DFT results

* Zr2NbSi2 (space group P4/mbm), neutral Nb-on-Zr antisite, 30-atom cell: HSE12s density of electronic states g(E) within roughly 0.4 eV on either side of the Fermi level 0.361 states/eV per atom
* Au6Cu (space group P4/mmm), neutral V_Au (10-fold site), supercell of 28 atoms: r2SCAN+SOC density of electronic states g(E) within roughly 0.4 eV on either side of the Fermi level 0.288 states/eV per atom